Simulation summary

Q: What does GGA-PBEsol give for monoclinic Ni4AuSn (space group C2/m)?
A: The mean Au-site bond distance (CN = 12) is 2.639 Å.